{"compound": "A15 V3Ge", "space_group": "Pm-3n", "system": "Lu substituting for V, 1 in 24", "method": "PBEsol", "density of electronic states g(E) within roughly 0.4 eV on either side of the Fermi level [states/eV per atom]": 1.202}
{"compound": "Ta3Cu2", "space_group": "I4/mmm", "method": "SG4", "density of electronic states g(E) within roughly 0.4 eV on either side of the Fermi level [states/eV per atom]": 0.558}
{"compound": "rhombohedral Zn3RuLa2", "space_group": "R-3m", "method": "r2SCAN", "density of electronic states g(E) within roughly 0.4 eV on either side of the Fermi level [states/eV per atom]": 0.732}
{"compound": "tetragonal Al2ZnLaSi", "space_group": "I4mm", "system": "neutral lanthanum antisite on the aluminum site (La(Al)), 25-atom cell", "method": "BEEF-vdW", "density of electronic states g(E) within roughly 0.4 eV on either side of the Fermi level [states/eV per atom]": 0.493}
{"compound": "hexagonal MoVN2", "space_group": "P-6m2", "method": "BEEF-vdW", "density of electronic states g(E) within roughly 0.4 eV on either side of the Fermi level [states/eV per atom]": 0.470}
{"compound": "trigonal Rh2MoTi3", "space_group": "P-3m1", "method": "AM05", "density of electronic states g(E) within roughly 0.4 eV on either side of the Fermi level [states/eV per atom]": 0.557}
{"compound": "orthorhombic Sn2CuNiPd4", "space_group": "Pmmm", "system": "substitutional platinum impurity at the palladium site (Pt(Pd)) (site 1 of 3), 25% Pt", "method": "LDA", "density of electronic states g(E) within roughly 0.4 eV on either side of the Fermi level [states/eV per atom]": 0.404}
{"compound": "tetragonal GaSrSi", "space_group": "I41md", "method": "LDA", "density of electronic states g(E) within roughly 0.4 eV on either side of the Fermi level [states/eV per atom]": 0.444}
{"compound": "CrIr3", "space_group": "Pm-3m", "system": "Pt substituting for Cr, 11.1% Pt", "method": "r2SCAN", "density of electronic states g(E) within roughly 0.4 eV on either side of the Fermi level [states/eV per atom]": 0.756, "spin polarization near EF [%]": 24.94, "total spin magnetic moment of the cell [Bohr magnetons]": 11.46, "maximum local spin moment [Bohr magnetons]": 2.466}
{"compound": "hexagonal InZr2", "space_group": "P63/mmc", "system": "neutral indium vacancy defect (Vac(In)), 36-atom cell", "method": "N12", "density of electronic states g(E) within roughly 0.4 eV on either side of the Fermi level [states/eV per atom]": 1.165}
{"compound": "tetragonal Ni3Pd3GeSi5", "space_group": "P4mm", "method": "r2SCAN", "density of electronic states g(E) within roughly 0.4 eV on either side of the Fermi level [states/eV per atom]": 0.287}
{"compound": "TiNiSi-type SnPdLa", "method": "HSE06", "density of electronic states g(E) within roughly 0.4 eV on either side of the Fermi level [states/eV per atom]": 0.565}
{"compound": "trigonal In3AgY3Ge2", "space_group": "P31m", "system": "neutral indium vacancy defect (Vac(In)), 27-atom cell", "method": "PBEsol", "density of electronic states g(E) within roughly 0.4 eV on either side of the Fermi level [states/eV per atom]": 0.495}
{"compound": "cubic OsBaO3", "space_group": "Pm-3m", "system": "neutral osmium vacancy defect (Vac(Os)), 35-atom cell", "method": "HSE06", "density of electronic states g(E) within roughly 0.4 eV on either side of the Fermi level [states/eV per atom]": 0.085, "spin polarization near EF [%]": -88.60, "total spin magnetic moment of the cell [Bohr magnetons]": 16, "maximum local spin moment [Bohr magnetons]": 1.332}
{"compound": "Ta2AlC MAX phase", "space_group": "P63/mmc", "system": "Mo substituting for Ta, 1 in 16", "method": "HISS", "density of electronic states g(E) within roughly 0.4 eV on either side of the Fermi level [states/eV per atom]": 0.259}
{"compound": "Ta3In", "space_group": "Pm-3n", "system": "Mg substituting for In, 1 in 8", "method": "HSE06", "density of electronic states g(E) within roughly 0.4 eV on either side of the Fermi level [states/eV per atom]": 0.998}
{"compound": "rhombohedral PdPt2Ca2Sr2", "space_group": "R3m", "method": "r2SCAN+SOC", "density of electronic states g(E) within roughly 0.4 eV on either side of the Fermi level [states/eV per atom]": 0.298, "mixing energy relative to Ca4Pt2Pd and Sr4Pt2Pd in the R-3m structure [meV atom⁻¹]": 23.69}
{"compound": "rhombohedral Zr3Hf2C2N3", "space_group": "R3m", "method": "PBEsol", "remark": "doubtful", "density of electronic states g(E) within roughly 0.4 eV on either side of the Fermi level [states/eV per atom]": 0.223}
{"compound": "tetragonal Pt2BaP2", "space_group": "I4/mmm", "system": "neutral barium vacancy defect (Vac(Ba)), 25-atom cell", "method": "r2SCAN", "density of electronic states g(E) within roughly 0.4 eV on either side of the Fermi level [states/eV per atom]": 0.314}
{"compound": "orthorhombic CrWO4", "space_group": "Cmmm", "system": "substitutional antimony impurity at the tungsten site (Sb(W)), 1 in 4", "method": "r2SCAN", "remark": "not the ground state; doubtful: the cells may differ in a second way, such as a distortion that only some of them made, so their differences needn't come from the stated change", "density of electronic states g(E) within roughly 0.4 eV on either side of the Fermi level [states/eV per atom]": 0.117, "spin polarization near EF [%]": 49.17, "total spin magnetic moment of the cell [Bohr magnetons]": 13}
{"compound": "tetragonal Ni3PdSr2As4", "space_group": "P-4m2", "system": "substitutional antimony impurity at the arsenic site (Sb(As)) (site 3 of 3), 12.5% Sb", "method": "HSE06", "density of electronic states g(E) within roughly 0.4 eV on either side of the Fermi level [states/eV per atom]": 0.412}
{"compound": "tetragonal PdRh2Nb", "space_group": "P4/mmm", "method": "LDA", "density of electronic states g(E) within roughly 0.4 eV on either side of the Fermi level [states/eV per atom]": 0.652}
{"compound": "trigonal Al3Cu2PtZr3", "space_group": "P31m", "system": "neutral zirconium vacancy defect (Vac(Zr)), 27-atom cell", "method": "HSE06", "density of electronic states g(E) within roughly 0.4 eV on either side of the Fermi level [states/eV per atom]": 0.471}
{"compound": "cubic Rh7Y", "space_group": "Fm-3m", "system": "substitutional palladium impurity at the rhodium site (Pd(Rh)) (next to 12 Rh), 1 in 28", "method": "SOGGA", "density of electronic states g(E) within roughly 0.4 eV on either side of the Fermi level [states/eV per atom]": 1.004}
{"compound": "hexagonal AlTi4GeC2", "space_group": "P-6m2", "system": "substitutional arsenic impurity at the germanium site (As(Ge)), 1 in 4", "method": "r2SCAN", "density of electronic states g(E) within roughly 0.4 eV on either side of the Fermi level [states/eV per atom]": 0.392}
{"compound": "monoclinic ZnFe3Sb8", "space_group": "P2/m", "system": "substitutional silicon impurity at the antimony site (Si(Sb)) (site 2 of 4), 1 in 16", "method": "r2SCAN", "density of electronic states g(E) within roughly 0.4 eV on either side of the Fermi level [states/eV per atom]": 0.443, "spin polarization near EF [%]": -29.62, "total spin magnetic moment of the cell [Bohr magnetons]": 8.402, "maximum local spin moment [Bohr magnetons]": 1.891}
{"compound": "Sc2Ru3In", "space_group": "Cmmm", "method": "r2SCAN", "density of electronic states g(E) within roughly 0.4 eV on either side of the Fermi level [states/eV per atom]": 0.896}
{"compound": "tetragonal Al8Mn4Sc", "space_group": "I4/mmm", "system": "neutral aluminum antisite on the manganese site (Al(Mn)), 26-atom cell", "method": "r2SCAN", "density of electronic states g(E) within roughly 0.4 eV on either side of the Fermi level [states/eV per atom]": 0.505}
{"compound": "monoclinic Ni3FeB2", "space_group": "C2", "system": "neutral boron vacancy defect (Vac(B)) (next to 2 B, 4 Fe and 4 Ni), 36-atom cell", "method": "HSE06", "density of electronic states g(E) within roughly 0.4 eV on either side of the Fermi level [states/eV per atom]": 0.274, "spin polarization near EF [%]": -22.26, "total spin magnetic moment of the cell [Bohr magnetons]": 22.11, "maximum local spin moment [Bohr magnetons]": 3.131}
{"compound": "La8P3NTe4", "space_group": "R-3m", "system": "neutral La interstitial, 32-atom cell", "method": "TM", "density of electronic states g(E) within roughly 0.4 eV on either side of the Fermi level [states/eV per atom]": 0.420}
{"compound": "orthorhombic IrTiSi", "space_group": "Pnma", "method": "HSE12", "density of electronic states g(E) within roughly 0.4 eV on either side of the Fermi level [states/eV per atom]": 0.440}
{"compound": "rhombohedral AlRu4Hf3", "space_group": "R-3m", "system": "substitutional tungsten impurity at the hafnium site (W(Hf)) (14-fold site), 1 in 12", "method": "HSE06", "density of electronic states g(E) within roughly 0.4 eV on either side of the Fermi level [states/eV per atom]": 0.220}